First-principles data

[r2SCAN+rVV10] H-terminated Ge(110) except at the reaction site, reaction F* + H* → HF(g) (recombinative desorption) at two bonded surface atoms (Ge-F and Sn-H), 1.36 nm² cell: d(F–H) at the TS (bond formed) = 1.32 Å, TS bond length of the Sn–H bond that is cleaved = 1.95 Å, TS bond length of the Ge–F bond that is cleaved = 1.98 Å, lower bound on ν‡ (imaginary mode, absolute value) = 1147 1/cm